{"formula": "Re5Fe3", "sg": "Cmmm", "xc": "r2SCAN", "energy of formation [eV/atom]": 0.29}
{"formula": "Zr3Te2Se", "sg": "R32", "xc": "LDA", "energy of formation [eV/atom]": -1.16}